Calculations on the calcium iron copper oxide Ca3FeCu2O6 (C2/m) with r2SCAN+rVV10 yield an E_form of -2.17 eV per atom. Calculations on Ga3AlN2SbP (Cm) with PET-OMat-S (machine-learned potential) yield an E_form of -0.12 eV per atom. Calculations on La2ZrInO (P4/mmm) with MACE-MPA-0 (machine-learned potential) yield an E_form of -1.32 eV per atom. Calculations on Ba4Mg2AgAuSn4 (Imm2) with r2SCAN yield an E_form of -0.64 eV per atom.